DFT results

Formula	Space group	Functional	Result
LuCuO3	Pnma	r2SCAN meta-GGA	quadrupole coupling size (Cu) 77.3 MHz; highest NQR line (Cu) 38.6 MHz
Sr2In5Sn4	C2/m	r2SCAN meta-GGA	permittivity at 633 nm (ε1) -9.5; permittivity at 633 nm (ε2) 26
VCu2Zn3	P4/mmm	r2SCAN meta-GGA	interband ε2 (3 eV) 15; interband ε2 (5 eV) 7.0
Ru2TiGe	P4/mmm	r2SCAN meta-GGA	quadrupole coupling size (Ti) 16.0 MHz; highest NQR line (Ti) 3.42 MHz; field gradient Vzz (Ge) 5.08 ×10²¹ V/m²; field gradient's asymmetry (Ge) 0.00; quadrupole coupling size (Ge) 24.1 MHz; highest NQR line (Ge) 4.01 MHz
Co2B	I4/mcm	r2SCAN meta-GGA	absorption of a small sphere in water (400 to 700 nm) 12 μm²/μm³; absorption of a small sphere in water (700 to 1350 nm) 4.8 μm²/μm³
AgHgSeCl	Pbam	r²SCAN+rVV10	electrons per atom (filled shells, Ag 4d) 9.9; band centre from the valence band top (filled shells, Ag 4d) -2.97 eV; electrons per atom (filled shells, Hg 5d) 9.9; band centre from the valence band top (filled shells, Hg 5d) -6.61 eV; electrons per atom (filled shells, Se 4p) 4.8; band centre from the valence band top (filled shells, Se 4p) -3.00 eV
Ge2S3I2	P-3	r²SCAN+rVV10	band centre from the valence band top (filled shells, I 5p) -1.31 eV
Sr3ScP3	Pnma	r²SCAN+rVV10	electrons per atom (filled shells, Sc 3d) 1.7; electrons per atom (filled shells, P 3p) 4.7; band centre from the valence band top (filled shells, P 3p) -1.12 eV